First-principles data

We ran HSE06 on the RhCo2Pt(100) surface [I-4m2] (5.5 Å film) and found that its total magnetic moment per atom is 1.5 μ_B/atom.

We ran PBEsol on the MoRu2Co(11-20) surface [P-6m2] (6.7 Å film) and found that its total magnetic moment per atom is 0.5 μ_B/atom.

We ran PBEsol on the (110) facet of PuBi (plutonium monobismuthide) [Fm-3m] (11.1 Å film) (remark: not the ground state) and found that its total magnetic moment per atom is 2.6 μ_B/atom.

When the Ca2Ru3O8(110) surface [C2/m] (9.9 Å film) is calculated with r2SCAN, the total magnetic moment per atom is 0.2 μ_B/atom.

When a thin film exposing the (001) face of CeTeCl (about 8 Å thick, with O for the outermost Te) is calculated with PBEsol+SOC, the total magnetic moment per atom is 0.3 μ_B/atom.

We ran WC on the CrFe5Ni6(100) surface [C2/m] (6.1 Å film) (remark: doubtful) and found that its total magnetic moment per atom is 1.1 μ_B/atom.

When V2Pt3S3Se7 [Cm] is calculated with HSE06+D3(BJ), the total magnetic moment per atom is 0.1 μ_B/atom.

When MnRu4Ir [Pm] is calculated with TASK, the total magnetic moment per atom is 0.3 μ_B/atom.

When Cs4IrO4 [C2/m] is calculated with r2SCAN-L, the total magnetic moment per atom is 0.3 μ_B/atom.

When Zr3Sc5Fe2Co6 [C2] is calculated with PBEsol (remark: doubtful: it relaxed to a cell whose proportions differ from the given one's by over 8%), the total magnetic moment per atom is 0.1 μ_B/atom.

When NdCo2P2 [I4/mmm] is calculated with BEEF-vdW, the total magnetic moment per atom is 0.9 μ_B/atom.

We ran HISS on CoPt2 [I4/mmm] and found that its total magnetic moment per atom is 0.9 μ_B/atom.

When the NaPrO2(001) surface [I41/amd] (5.4 Å film) is calculated with r2SCAN, the total magnetic moment per atom is 0.5 μ_B/atom.

When Mg3FeO4 [Pm-3m] is calculated with r2SCAN, the total magnetic moment per atom is 0.5 μ_B/atom.

When Co3In2O8 [C2/m] is calculated with LDA (remark: doubtful: the smearing may have much effect on the result), the total magnetic moment per atom is 0.1 μ_B/atom.

We ran r2SCAN on the (001) surface of Fe3Si4 [C2/m] (4.4 Å film) and found that its total magnetic moment per atom is 0.7 μ_B/atom.

When NpPd3 [P63/mmc] is calculated with PBEsol, the total magnetic moment per atom is 0.8 μ_B/atom.

When CrGa2S4 [P-3m1] is calculated with sX-LDA, the total magnetic moment per atom is 0.6 μ_B/atom.

We ran PBEsol on Gd2Ni8SiGe [Immm] and found that its total magnetic moment per atom is 1.2 μ_B/atom.

When the LiTl2TiCl6(10-10) surface [R-3] (4.0 Å film) is calculated with r2SCAN+rVV10, the total magnetic moment per atom is 0.1 μ_B/atom.

When MnZnCr3AlSe8 [R3m] is calculated with PBEsol, the total magnetic moment per atom is 1.0 μ_B/atom.

We ran r2SCAN+rVV10 on the (101) surface of Ti4CoPd [P4/mmm] (11.4 Å film) and found that its total magnetic moment per atom is 0.2 μ_B/atom.

We ran HSE06 on the (101) surface of BaFe2Si2 [I4/mmm] (3.8 Å film) and found that its total magnetic moment per atom is 0.8 μ_B/atom.

We ran PBEsol on CoNi2Pt2 [C2] and found that its total magnetic moment per atom is 0.7 μ_B/atom.